We ran r2SCAN+rVV10 on the etch step *GaF + *NH + HF(g) → *GaF-F + *NH-H (HF splitting its H-F bond over GaF and NH) on GaN(10-10) surface with one terminal Ga-F bond per top-layer Ga and one terminal N-H bond per top-layer N (computational cell spanning 0.99 nm² in the surface plane) (remark: charges from the smooth valence density) and found that its total Bader charge of the atoms that came from the gas (at the transition state) is -0.13 e and its total Bader charge of the atoms that came from the gas (with the products adsorbed) is -0.20 e.